Simulation summary

r2SCAN run on Hg2P3Cl [C2/c] (remark: without LO-TO splitting) finished: ω_max(Γ) = 462 cm^-1